[r²SCAN] GeSi4C in Imm2, on the lattice of SnSi4C (remark: without LO-TO splitting): highest Γ-point phonon frequency = 547 cm⁻¹
[r²SCAN] hexagonal lead aluminate (PbAl2O4) in P6_322 (remark: without LO-TO splitting): highest Γ-point phonon frequency = 1005 cm⁻¹
[GGA-PBEsol] hexagonal RhCu3 intermetallic in P-6m2 (remark: without LO-TO splitting): highest Γ-point phonon frequency = 262 cm⁻¹
[MACE-MPA-0 (machine-learned potential)] MoAs2 in P63/mmc, on the lattice of CrAs2 (remark: doubtful: it relaxed to a cell whose proportions differ from the given one's by over 8%; without LO-TO splitting): highest Γ-point phonon frequency = 402 cm⁻¹
[SevenNet-0 (machine-learned potential)] tetragonal LiNaMoO4 (lithium sodium molybdenum oxide) in I-4 (remark: without LO-TO splitting): highest Γ-point phonon frequency = 855 cm⁻¹
[GGA-PBEsol] tetragonal Lu2PdAg intermetallic in P4/mmm, +0.5% uniaxial deformation along [110] (remark: without LO-TO splitting): highest Γ-point phonon frequency = 128 cm⁻¹
[r²SCAN] orthorhombic La3BiAs2 (lanthanum bismuth arsenide) in Immm (remark: without LO-TO splitting): highest Γ-point phonon frequency = 154 cm⁻¹
[SevenNet-l3i5 (machine-learned potential)] orthorhombic VRh intermetallic in Pmma, in the CrRh lattice (remark: without LO-TO splitting): highest Γ-point phonon frequency = 252 cm⁻¹
[SevenNet-l3i5 (machine-learned potential)] hexagonal Pt2Zn4AlSi (platinum zinc aluminum silicide) in P-6m2 (remark: without LO-TO splitting): highest Γ-point phonon frequency = 330 cm⁻¹
[GGA-PBEsol] tetragonal SrZn2GaSi (strontium zinc gallium silicide) in I4mm, +2.4% [100] uniaxial strain, lateral dimensions fixed (remark: without LO-TO splitting): highest Γ-point phonon frequency = 311 cm⁻¹
[r²SCAN] Cs2KWF6 in Fm-3m (remark: without LO-TO splitting): highest Γ-point phonon frequency = 536 cm⁻¹
[GGA-PBEsol] monoclinic SnPbGe3Si3 in Pm, +1% biaxial strain parallel to (001) (remark: without LO-TO splitting): highest Γ-point phonon frequency = 378 cm⁻¹